DFT results

According to HSE06 ΔSCF on r2SCAN+rVV10 geometries, a surface O atom (bonded to H and Si, and to Zr of the adsorbate; 0.1 Å above the adsorbate-free surface's top heavy atom) beside intact adsorbed Zr(OEt)4 on α-cristobalite SiO$_2$(101) slab with single (Q3) silanols at a coverage of 4.9 nm⁻² (adsorbed at an areal density of 0.61/nm²) (remark: its lab check passed, but had no case like this) has a core-level O 1s binding energy (from the vacuum level of the adsorbate-free surface, calibrated to one measured line) of 538.70 eV and a core-level O 1s binding-energy shift (relative to the substrate's own line) of 0.75 eV.